Relaxed structures from a DFT study of these cases:
- an O vacancy with added F near the interface of SiO2 on the polar faces of GaN
- an O vacancy near the interface of SiO2 on the polar faces of GaN

They can include metastable forms and reference structures, such as a clean host or a free molecule. Learned potentials proposed many of the starting structures, and made any amorphous part.

A periodic cell (FGa79H6N75O72Si33, charge +1), relaxed in r2SCAN:
266
Lattice="11.4786 0 0 -0.4415 11.4701 0 0.483 -0.349 25.1699" pbc="T T T"
N 2.296 8.859 0.381
N 8.47 7.214 0.505
N 4.592 11.134 0.588
N 9.387 4.192 0.686
N 6.258 4.892 0.716
N 3.234 5.759 0.663
N 0.116 6.49 0.693
N 5.422 8.033 0.666
N 1.889 0.483 0.831
N 1.015 3.487 0.833
N 10.71 9.579 0.818
N 7.723 10.366 0.833
N 10.312 1.198 0.889
N 7.2 1.936 0.881
N 4.117 2.742 0.951
Ga 4.057 9.377 1.207
Ga 8.027 5.438 1.271
Ga 1.862 7.088 1.251
Ga 10.266 7.752 1.264
Ga 7.232 8.566 1.348
Ga 1.025 10.113 1.315
Ga 6.76 0.128 1.388
Ga 3.715 0.903 1.355
Ga 8.98 2.441 1.434
Ga 2.763 3.997 1.436
Ga 11.123 4.751 1.359
Ga 5.019 6.206 1.364
Ga 0.557 1.718 1.499
Ga 5.888 3.197 1.519
Ga 9.456 10.906 1.496
N 8.06 5.506 3.246
N 1.901 7.057 3.22
N 10.254 7.786 3.238
N 4.091 9.327 3.193
N 6.752 0.131 3.336
N 3.679 0.903 3.321
N 11.148 4.735 3.307
N 4.987 6.268 3.287
N 7.193 8.545 3.278
N 1.024 10.082 3.265
N 0.583 1.69 3.41
N 8.953 2.447 3.379
N 5.871 3.204 3.424
N 2.768 3.994 3.352
N 9.418 10.856 3.411
Ga 3.217 5.785 3.945
Ga 0.122 6.531 3.906
Ga 8.511 7.267 3.944
Ga 5.412 8.062 3.921
Ga 2.349 8.826 3.925
Ga 10.744 9.552 3.949
Ga 1.912 0.389 3.967
Ga 10.289 1.181 4.03
Ga 7.193 1.912 4.011
Ga 4.087 2.691 4.002
Ga 0.999 3.486 3.997
Ga 9.377 4.248 3.965
Ga 6.318 5.007 3.982
Ga 7.638 10.329 3.979
Ga 4.544 11.091 3.959
N 1.896 0.386 5.912
N 7.175 1.921 5.94
N 4.079 2.7 5.943
N 1 3.469 5.92
N 9.373 4.251 5.908
N 6.305 5.01 5.919
N 3.231 5.77 5.881
N 0.131 6.528 5.867
N 8.508 7.282 5.896
N 5.426 8.056 5.882
N 2.352 8.833 5.878
N 10.751 9.563 5.894
N 7.637 10.329 5.923
N 4.546 11.094 5.913
N 10.288 1.169 5.967
Ga 8.941 2.457 6.543
Ga 11.15 4.737 6.535
Ga 1.909 7.044 6.506
Ga 10.274 7.796 6.54
Ga 6.756 0.134 6.573
Ga 3.653 0.898 6.558
Ga 0.597 1.678 6.571
Ga 5.86 3.222 6.56
Ga 2.752 4.001 6.559
Ga 8.056 5.513 6.597
Ga 4.986 6.278 6.574
Ga 7.189 8.551 6.573
Ga 4.113 9.316 6.573
Ga 1.018 10.086 6.578
Ga 9.418 10.824 6.552
N 1.932 7.046 8.428
N 6.766 0.138 8.523
N 3.646 0.902 8.503
N 0.61 1.669 8.521
N 8.924 2.454 8.465
N 5.847 3.229 8.5
N 2.721 4.011 8.493
N 11.144 4.715 8.472
N 4.992 6.274 8.531
N 10.266 7.798 8.487
N 7.199 8.556 8.532
N 4.13 9.315 8.539
N 1.02 10.092 8.549
N 9.438 10.81 8.495
N 8.035 5.508 8.554
Ga 10.271 1.173 9.022
Ga 0.163 6.521 9.006
Ga 7.166 1.947 9.137
Ga 4.052 2.728 9.068
Ga 9.375 4.22 9.136
Ga 2.339 8.795 9.146
Ga 4.547 11.131 9.131
Ga 1.911 0.397 9.234
Ga 0.979 3.46 9.192
Ga 6.266 4.985 9.245
Ga 3.217 5.773 9.182
Ga 8.515 7.283 9.203
Ga 5.462 8.028 9.211
Ga 10.751 9.542 9.213
Ga 7.677 10.34 9.173
N 10.235 1.183 10.896
N 3.989 2.759 10.949
N 0.228 6.521 10.868
N 7.128 1.955 11.082
N 9.359 4.205 11.072
N 3.229 5.766 11.101
N 2.378 8.798 11.09
N 7.743 10.365 11.118
N 4.537 11.15 11.109
N 0.903 3.43 11.211
N 8.512 7.268 11.176
N 5.487 8.051 11.227
N 10.794 9.485 11.248
N 1.932 0.406 11.286
N 6.217 4.955 11.254
Ga 4.131 9.341 11.492
Ga 11.108 4.843 11.612
Ga 6.802 0.158 11.708
Ga 3.752 1.048 11.747
Ga 0.435 1.571 11.713
Ga 8.924 2.414 11.672
Ga 5.722 3.118 11.73
Ga 10.352 7.593 11.678
Ga 9.54 10.906 11.685
Ga 2.721 3.999 11.796
Ga 8.019 5.449 11.774
Ga 1.897 6.999 11.791
Ga 7.275 8.616 11.892
Ga 1.099 10.033 11.919
Ga 4.915 6.267 11.965
O 10.63 6.045 13.06
O 10.963 0.326 13.189
O 4.891 2.033 13.204
H 2.738 3.938 13.319
H 1.685 6.935 13.299
O 6.643 -0.177 13.445
O 8.933 1.982 13.433
O 8.179 5.312 13.564
O 7.413 8.929 13.685
O 1.479 9.764 13.661
O 4.802 6.385 13.788
Si 9.603 5.578 14.248
Si 9.823 0.923 14.258
Si 7.078 10.347 14.407
Si 4.964 2.413 14.81
O 8.501 11.113 14.751
O 6.058 3.631 14.873
O 3.156 8.072 14.932
Si 2.39 9.495 14.948
O 10.135 4.242 14.96
O 3.556 10.637 14.96
Si 3.934 6.667 15.124
O 3.507 2.893 15.318
O 2.824 5.474 15.314
O 9.629 6.822 15.287
O 10.58 1.674 15.472
O 5.439 1.192 15.748
O 0.979 3.498 15.675
O 6.109 10.229 15.716
Si 10.892 3.201 15.933
Si 2.495 4.008 15.915
O 7.376 5.828 16.044
Si 4.746 11.071 15.98
Si 6.779 4.301 16.166
O 1.529 9.592 16.301
Si 8.521 6.936 16.447
O 4.789 6.77 16.542
O 7.904 3.278 16.705
O 8.181 8.513 16.663
O 10.486 9.88 16.855
O 5.627 4.426 17.307
O 10.352 3.348 17.474
O 2.64 4.086 17.502
Si 0.482 9.601 17.499
Si 9.01 9.645 17.49
O 4.238 10.791 17.493
O 8.091 10.963 17.689
Si 5.269 5.918 17.858
O 9.116 6.471 17.881
Si 8.822 3.192 18.047
O 0.514 8.169 18.283
O 0.894 10.793 18.54
O 6.597 6.415 18.703
O 8.575 1.811 18.833
Si 2.736 4.852 18.898
O 4.057 5.8 18.919
Si 4.872 -0.191 19.023
Si 7.999 0.313 18.997
O 9.373 9.191 19.015
O 8.357 4.351 19.095
Si 8.133 5.958 19.066
O 6.409 0.275 19.166
O 1.441 5.789 19.162
O 3.972 1.139 19.284
Si 0.988 7.288 19.556
O 2.863 3.648 19.95
O 4.026 10.034 20.02
Si 1.183 -0.157 20.071
O 2.277 8.015 20.211
O 1.638 1.379 20.317
Si 3.107 2.093 20.274
O 8.136 11.074 20.347
Si 9.419 10.1 20.362
O 8.602 6.6 20.474
O 10.686 11.09 20.51
O 11.24 7.14 20.635
Si 2.858 9.344 20.921
O 1.667 10.425 21.055
Si 9.78 7.367 21.276
O 9.458 8.943 21.484
O 3.958 2.224 21.649
O 5.33 0.052 22.333
O 3.194 8.862 22.465
Si 4.818 1.499 22.78
O 9.713 6.775 22.827
O 4.977 4.577 23.432
O 5.637 8.971 23.361
O 11.101 4.564 23.53
O 2.347 5.221 23.455
O 1.011 7.715 23.52
O 9.759 2.224 23.61
O 6.023 2.277 23.555
O 8.395 4.447 23.617
O 7.002 6.552 23.621
O 1.102 1.239 23.734
O 7.779 -0.265 23.78
F 4.384 6.917 23.769
O 8.236 8.616 23.837
Si 2.197 8.756 23.753
O 1.61 10.262 23.832
O 9.906 10.633 23.808
Ga 5.584 10.729 23.779
O 3.684 1.084 23.934
Ga 6.639 4.007 23.947
Ga 0.709 5.949 23.901
Si 8.575 7.034 23.936
Si 9.81 3.764 24.035
Ga 10.841 0.885 24.085
Si 3.766 5.303 24.09
Si 5.916 7.65 24.106
Si 2.299 0.329 24.247
Si 8.44 10.163 24.235
H 7.662 1.554 25.026
H 1.481 3.056 24.981
H 11.13 9.345 24.972
H 4.685 2.395 25.107

A periodic cell (FGa79H6N75O72Si33, net moment 1 μB), relaxed in r2SCAN:
266
Lattice="11.4786 0 0 -0.4415 11.4701 0 0.483 -0.349 25.1699" pbc="T T T"
N 2.329 8.839 0.38
N 8.517 7.154 0.527
N 5.549 8.043 0.643
N 4.581 11.132 0.605
N 6.311 4.879 0.699
N 3.251 5.779 0.7
N 0.156 6.487 0.748
N 1.869 0.462 0.834
N 9.47 4.16 0.796
N 10.722 9.557 0.831
N 10.306 1.174 0.902
N 7.222 1.92 0.9
N 4.135 2.715 0.948
N 1.054 3.473 0.857
N 7.729 10.357 0.865
Ga 4.123 9.326 1.137
Ga 3.705 0.891 1.349
Ga 8.047 5.392 1.325
Ga 5.084 6.217 1.287
Ga 1.911 7.084 1.272
Ga 10.283 7.724 1.278
Ga 1.05 10.083 1.307
Ga 6.751 0.119 1.394
Ga 2.815 4.006 1.423
Ga 11.197 4.75 1.425
Ga 7.305 8.522 1.369
Ga 0.558 1.711 1.496
Ga 8.991 2.414 1.48
Ga 5.905 3.211 1.479
Ga 9.466 10.881 1.5
N 4.122 9.307 3.175
N 6.769 0.118 3.349
N 3.688 0.889 3.325
N 8.093 5.485 3.297
N 5.019 6.264 3.265
N 1.926 7.051 3.25
N 10.279 7.771 3.263
N 7.238 8.53 3.307
N 1.047 10.066 3.269
N 0.596 1.682 3.417
N 8.972 2.43 3.418
N 5.889 3.19 3.414
N 2.796 3.984 3.358
N 11.185 4.727 3.364
N 9.442 10.842 3.423
Ga 3.257 5.779 3.929
Ga 0.155 6.53 3.927
Ga 5.441 8.046 3.902
Ga 2.386 8.819 3.918
Ga 4.557 11.069 3.941
Ga 1.926 0.376 3.96
Ga 10.31 1.164 4.041
Ga 7.199 1.903 4.013
Ga 4.111 2.68 3.989
Ga 1.038 3.471 4.008
Ga 9.408 4.232 3.99
Ga 6.329 4.996 3.968
Ga 8.542 7.25 3.968
Ga 10.768 9.538 3.953
Ga 7.659 10.318 3.981
N 1.912 0.377 5.916
N 4.099 2.69 5.944
N 1.024 3.457 5.938
N 9.397 4.238 5.936
N 6.323 5 5.922
N 3.255 5.762 5.883
N 0.153 6.521 5.894
N 8.531 7.27 5.923
N 5.448 8.047 5.884
N 2.375 8.827 5.885
N 10.771 9.553 5.906
N 7.657 10.322 5.934
N 4.563 11.084 5.911
N 10.309 1.158 5.984
N 7.191 1.913 5.95
Ga 3.671 0.889 6.547
Ga 8.957 2.445 6.549
Ga 11.174 4.727 6.544
Ga 1.935 7.036 6.505
Ga 6.771 0.125 6.567
Ga 0.618 1.668 6.576
Ga 5.876 3.216 6.555
Ga 2.778 3.994 6.555
Ga 8.071 5.5 6.6
Ga 5.007 6.271 6.568
Ga 10.296 7.787 6.551
Ga 7.207 8.543 6.572
Ga 4.136 9.306 6.566
Ga 1.04 10.076 6.575
Ga 9.437 10.814 6.555
N 1.949 7.039 8.436
N 6.78 0.132 8.525
N 3.66 0.896 8.502
N 0.626 1.663 8.533
N 8.939 2.447 8.477
N 5.861 3.224 8.505
N 2.738 4.007 8.498
N 11.16 4.709 8.488
N 5.008 6.268 8.535
N 10.284 7.791 8.502
N 7.215 8.55 8.538
N 4.146 9.308 8.542
N 9.454 10.805 8.503
N 8.049 5.5 8.566
N 1.036 10.085 8.554
Ga 10.287 1.167 9.025
Ga 0.181 6.515 9.013
Ga 7.179 1.942 9.134
Ga 4.067 2.721 9.063
Ga 9.391 4.214 9.142
Ga 2.356 8.789 9.143
Ga 4.561 11.125 9.122
Ga 1.927 0.39 9.229
Ga 0.997 3.456 9.194
Ga 6.279 4.98 9.246
Ga 3.236 5.768 9.182
Ga 8.529 7.277 9.202
Ga 5.478 8.021 9.208
Ga 10.765 9.537 9.213
Ga 7.691 10.335 9.169
N 10.248 1.181 10.904
N 3.999 2.753 10.947
N 0.239 6.517 10.881
N 7.136 1.953 11.083
N 9.369 4.203 11.085
N 3.243 5.763 11.106
N 2.39 8.793 11.093
N 7.754 10.363 11.117
N 4.547 11.148 11.105
N 0.915 3.43 11.221
N 8.524 7.264 11.179
N 5.499 8.047 11.23
N 10.802 9.483 11.249
N 1.942 0.401 11.292
N 6.224 4.954 11.264
Ga 4.144 9.339 11.484
Ga 11.117 4.842 11.623
Ga 6.812 0.155 11.697
Ga 3.762 1.043 11.743
Ga 0.449 1.572 11.708
Ga 8.932 2.41 11.674
Ga 5.73 3.115 11.728
Ga 10.361 7.593 11.679
Ga 9.55 10.902 11.688
Ga 2.736 3.996 11.796
Ga 8.027 5.448 11.778
Ga 1.911 6.995 11.794
Ga 7.286 8.613 11.885
Ga 1.106 10.026 11.912
Ga 4.923 6.27 11.975
O 10.629 6.051 13.077
O 10.953 0.312 13.203
O 4.887 2.04 13.21
H 2.764 3.936 13.32
H 1.707 6.925 13.303
O 6.642 -0.18 13.434
O 8.929 1.978 13.436
O 8.171 5.329 13.573
O 7.425 8.928 13.679
O 1.446 9.731 13.656
O 4.788 6.423 13.8
Si 9.813 0.917 14.263
Si 9.595 5.587 14.26
Si 7.071 10.342 14.396
Si 4.948 2.415 14.815
O 8.483 11.116 14.765
O 6.031 3.642 14.892
Si 2.357 9.497 14.949
O 3.532 10.634 14.924
O 10.119 4.242 14.963
O 3.118 8.072 14.986
Si 3.915 6.673 15.141
O 3.492 2.887 15.337
O 2.816 5.467 15.3
O 9.612 6.816 15.317
O 10.563 1.672 15.481
O 5.427 1.181 15.734
O 0.962 3.494 15.664
O 6.083 10.21 15.689
Si 10.875 3.201 15.935
Si 2.476 4.01 15.914
Si 4.724 11.058 15.948
O 7.343 5.842 16.058
Si 6.751 4.315 16.184
O 1.481 9.645 16.287
Si 8.493 6.942 16.466
O 4.763 6.761 16.565
O 7.89 3.302 16.708
O 8.138 8.517 16.666
O 10.424 9.897 16.829
O 5.606 4.426 17.333
O 10.336 3.354 17.476
O 2.595 4.118 17.499
Si 0.417 9.597 17.473
Si 8.956 9.666 17.483
O 4.213 10.762 17.452
O 8.019 10.974 17.674
Si 5.238 5.914 17.891
O 9.076 6.493 17.909
Si 8.804 3.209 18.051
O 0.439 8.132 18.191
O 0.81 10.755 18.551
O 6.566 6.408 18.74
O 8.536 1.822 18.817
Si 2.681 4.864 18.909
O 4.014 5.797 18.939
Si 4.805 -0.182 18.975
Si 7.929 0.337 18.976
O 9.326 9.229 19.01
O 6.336 0.321 19.134
O 8.349 4.362 19.108
Si 8.111 5.969 19.106
O 3.872 1.137 19.165
O 1.383 5.799 19.174
Si 0.928 7.318 19.509
O 2.798 3.636 19.934
O 3.969 10.054 19.976
Si 1.119 -0.171 20.076
O 2.228 8.074 20.084
Si 3.041 2.07 20.211
O 1.565 1.372 20.268
O 8.06 11.105 20.329
Si 9.341 10.131 20.365
O 8.594 6.596 20.516
O 10.622 11.098 20.531
O 11.191 7.254 20.603
Si 2.815 9.347 20.892
O 1.624 10.433 21.054
Si 9.748 7.428 21.308
O 9.324 8.983 21.49
O 3.93 2.13 21.552
O 5.034 -0.136 22.362
O 3.129 8.754 22.385
Si 4.67 1.379 22.75
O 9.789 6.902 22.861
O 2.352 5.321 23.443
O 5.444 8.931 23.449
O 5.97 1.985 23.489
Ga 6.49 3.812 23.638
O 4.689 4.166 23.632
O 11.353 4.432 23.641
O 7.046 6.461 23.56
O 0.961 7.758 23.582
O 0.98 1.136 23.72
O 9.705 2.288 23.685
F 4.476 6.737 23.712
Si 2.23 8.716 23.743
O 7.698 -0.289 23.789
O 8.797 4.801 23.823
O 1.689 10.238 23.819
O 9.8 10.578 23.804
Ga 5.497 10.716 23.782
O 3.527 1.179 23.922
Si 8.665 6.437 23.939
O 7.942 8.573 23.919
Ga 0.758 5.981 23.953
Ga 10.725 0.844 24.104
Si 3.769 5.336 24.099
Si 6.399 7.868 24.08
Si 10.007 3.78 24.178
Si 2.227 0.308 24.251
Si 8.338 10.121 24.262
H 7.693 1.551 25.044
H 1.498 3.095 25.003
H 11.143 9.287 24.981
H 4.665 2.394 25.099

A periodic cell (FGa79H6N75O72Si33, net moment 1 μB), relaxed in r2SCAN:
266
Lattice="11.4786 0 0 -0.4415 11.4701 0 0.483 -0.349 25.1699" pbc="T T T"
N 8.532 7.226 0.521
N 2.237 8.886 0.474
N 4.574 11.05 0.53
N 5.415 7.918 0.583
N 9.363 4.173 0.665
N 6.247 4.904 0.705
N 3.191 5.771 0.715
N 0.112 6.471 0.682
N 7.178 1.913 0.838
N 0.994 3.47 0.835
N 10.7 9.573 0.845
N 7.714 10.353 0.823
N 1.87 0.475 0.852
N 10.309 1.184 0.904
N 4.102 2.728 0.938
Ga 4.055 9.302 1.177
Ga 6.726 0.096 1.342
Ga 3.713 0.866 1.319
Ga 8.034 5.441 1.269
Ga 1.816 7.107 1.326
Ga 10.286 7.748 1.301
Ga 7.205 8.541 1.31
Ga 8.961 2.421 1.429
Ga 2.738 3.982 1.439
Ga 11.106 4.735 1.358
Ga 4.993 6.19 1.403
Ga 1.006 10.121 1.365
Ga 0.55 1.711 1.52
Ga 5.879 3.186 1.487
Ga 9.441 10.89 1.51
N 8.052 5.493 3.234
N 7.178 8.525 3.246
N 4.09 9.291 3.173
N 6.738 0.114 3.297
N 3.677 0.881 3.294
N 11.134 4.721 3.305
N 4.975 6.242 3.307
N 1.881 7.041 3.263
N 10.255 7.773 3.259
N 1.012 10.075 3.302
N 0.574 1.678 3.423
N 8.939 2.432 3.368
N 5.867 3.191 3.393
N 2.758 3.976 3.352
N 9.406 10.84 3.417
Ga 0.105 6.511 3.942
Ga 8.5 7.258 3.943
Ga 5.407 8.041 3.928
Ga 2.346 8.818 3.941
Ga 4.537 11.065 3.941
Ga 1.912 0.381 3.98
Ga 10.277 1.166 4.037
Ga 7.178 1.89 3.999
Ga 4.084 2.669 3.991
Ga 0.989 3.473 4.008
Ga 9.366 4.231 3.969
Ga 6.313 4.984 3.988
Ga 3.204 5.761 3.967
Ga 10.735 9.543 3.976
Ga 7.619 10.312 3.966
N 1.894 0.375 5.916
N 7.167 1.904 5.924
N 4.076 2.682 5.93
N 0.993 3.456 5.926
N 9.366 4.235 5.905
N 6.302 4.991 5.917
N 3.226 5.751 5.891
N 0.122 6.51 5.887
N 8.499 7.267 5.89
N 5.424 8.036 5.875
N 2.349 8.818 5.881
N 10.743 9.548 5.908
N 7.626 10.311 5.907
N 4.541 11.076 5.89
N 10.28 1.156 5.966
Ga 8.93 2.441 6.547
Ga 1.907 7.031 6.523
Ga 6.745 0.115 6.572
Ga 3.655 0.878 6.564
Ga 0.592 1.662 6.58
Ga 5.854 3.204 6.564
Ga 2.75 3.981 6.569
Ga 11.143 4.719 6.552
Ga 8.049 5.5 6.605
Ga 4.983 6.264 6.588
Ga 10.263 7.782 6.556
Ga 7.18 8.537 6.583
Ga 4.113 9.3 6.577
Ga 1.018 10.071 6.591
Ga 9.405 10.809 6.558
N 1.934 7.032 8.434
N 6.761 0.122 8.511
N 3.649 0.881 8.5
N 0.604 1.654 8.523
N 8.919 2.442 8.464
N 5.843 3.216 8.499
N 2.72 3.991 8.497
N 11.14 4.701 8.482
N 4.99 6.262 8.532
N 10.261 7.782 8.495
N 7.193 8.542 8.528
N 4.133 9.298 8.513
N 1.023 10.074 8.547
N 9.434 10.797 8.493
N 8.032 5.495 8.556
Ga 10.265 1.158 9.028
Ga 0.167 6.511 9.016
Ga 7.159 1.928 9.141
Ga 4.051 2.705 9.076
Ga 9.37 4.207 9.148
Ga 1.911 0.376 9.232
Ga 0.978 3.443 9.203
Ga 3.219 5.759 9.19
Ga 8.504 7.274 9.215
Ga 2.367 8.786 9.178
Ga 10.755 9.53 9.217
Ga 7.669 10.326 9.171
Ga 4.543 11.086 9.164
Ga 6.259 4.976 9.257
Ga 5.443 8.031 9.254
N 10.232 1.168 10.901
N 0.231 6.503 10.877
N 3.987 2.743 10.956
N 7.135 1.946 11.079
N 9.361 4.193 11.08
N 3.235 5.745 11.107
N 2.393 8.78 11.081
N 7.74 10.354 11.109
N 4.545 11.13 11.096
N 0.904 3.412 11.216
N 8.52 7.255 11.186
N 5.497 8.028 11.209
N 10.794 9.477 11.244
N 1.928 0.387 11.276
N 6.221 4.939 11.263
Ga 11.113 4.829 11.617
Ga 6.781 0.139 11.685
Ga 3.764 1.007 11.711
Ga 0.438 1.549 11.711
Ga 8.922 2.4 11.68
Ga 5.724 3.103 11.735
Ga 10.359 7.588 11.67
Ga 9.534 10.887 11.686
Ga 2.726 3.987 11.804
Ga 8.02 5.439 11.784
Ga 1.915 7.01 11.785
Ga 7.25 8.603 11.879
Ga 4.129 9.326 11.879
Ga 1.128 9.996 11.898
Ga 4.925 6.285 11.957
O 10.652 6.02 13.076
O 10.958 0.312 13.195
O 4.908 2.066 13.219
H 2.717 3.926 13.33
H 1.71 6.904 13.295
O 6.718 -0.07 13.452
O 8.979 2.021 13.454
O 8.194 5.307 13.579
O 7.434 8.979 13.665
O 1.443 9.738 13.663
O 4.806 6.382 13.797
Si 9.841 0.932 14.269
Si 9.619 5.575 14.258
Si 7.089 10.39 14.393
Si 4.985 2.426 14.818
O 8.511 11.14 14.8
O 6.089 3.633 14.913
Si 2.385 9.496 14.93
O 10.142 4.258 15.016
O 3.166 8.081 15.007
O 3.517 10.672 14.993
Si 3.96 6.681 15.138
O 3.536 2.914 15.349
O 9.639 6.834 15.287
O 2.848 5.493 15.355
O 10.619 1.68 15.479
O 1.005 3.517 15.712
O 6.094 10.237 15.686
O 5.446 1.202 15.76
Si 2.523 4.025 15.941
Si 10.919 3.203 15.953
Si 4.74 11.082 15.972
O 7.418 5.803 16.082
Si 6.815 4.28 16.205
O 1.492 9.603 16.27
Si 8.547 6.933 16.458
O 4.845 6.765 16.551
O 7.933 3.249 16.748
O 8.153 8.498 16.67
O 10.439 9.885 16.85
O 5.676 4.423 17.359
O 10.391 3.331 17.503
O 2.675 4.103 17.534
Si 0.451 9.624 17.46
Si 8.964 9.65 17.484
O 4.263 10.809 17.505
O 8.036 10.961 17.705
Si 5.332 5.931 17.871
O 9.166 6.486 17.893
Si 8.865 3.181 18.079
O 0.518 8.212 18.279
O 0.855 10.833 18.482
O 6.658 6.424 18.731
O 8.627 1.802 18.879
Si 2.79 4.902 18.908
O 4.122 5.83 18.942
Si 4.853 -0.086 19.003
Si 7.976 0.331 19.014
O 9.327 9.183 19.006
O 8.414 4.357 19.116
Si 8.198 5.966 19.086
O 6.384 0.397 19.173
O 3.927 1.238 19.199
O 1.523 5.875 19.161
Si 1.037 7.363 19.549
Si 1.101 -0.078 19.987
O 2.89 3.719 19.996
O 1.525 1.476 20.144
O 3.998 10.199 20.066
Si 3.018 2.129 20.209
O 2.285 8.144 20.23
Si 9.382 10.102 20.343
O 8.065 11.033 20.356
O 10.609 11.149 20.425
O 8.68 6.592 20.504
O 11.305 7.165 20.625
Si 2.81 9.504 20.932
O 1.594 10.566 21.019
Si 9.859 7.384 21.283
O 9.515 8.957 21.469
O 3.736 2.066 21.65
O 5.508 0.222 22.413
O 3.167 9.114 22.484
Si 4.713 1.552 22.795
O 9.886 6.809 22.847
O 5.611 8.66 23.305
O 5.559 2.801 23.457
O 8.381 4.281 23.508
O 11.086 4.512 23.515
O 2.347 4.923 23.521
O 1.053 7.64 23.474
O 9.777 2.161 23.605
O 5.187 5.671 23.647
O 7.309 6.505 23.583
O 1.134 1.219 23.72
Ga 5.542 10.495 23.682
F 3.503 7.159 23.806
O 8.347 8.648 23.802
Si 2.209 8.712 23.781
O 9.902 10.662 23.804
O 7.264 11.097 23.751
Ga 6.633 4.244 23.94
Ga 0.718 5.879 23.882
O 1.502 10.188 23.91
O 3.694 0.954 23.96
Si 9.796 3.703 24.012
Si 8.767 7.123 23.959
Si 5.95 7.292 24.004
Ga 10.888 0.875 24.111
Si 3.619 5.562 24.168
Si 8.45 10.176 24.236
Si 2.274 0.258 24.27
H 7.684 1.543 24.984
H 1.48 3.047 24.983
H 11.149 9.339 24.998
H 4.661 2.437 25.093
